{"formula": "YSBr", "sg": "Pnma", "xc": "HSE06", "theoretical minimum vertical gap between the valence and conduction bands [eV]": 3.92}